DFT results

| Formula | Space group | Functional | Remark | Energy of mixing from Mo4CoPtNi2 and Mo4MnPtNi2 in the P4/mmm structure [meV/atom] |
|---|---|---|---|---|
| tetragonal Mo8MnCoPt2Ni4 | I4/mmm | BLYP | doubtful: it includes the strain energy of another functional's geometry | -2.335 |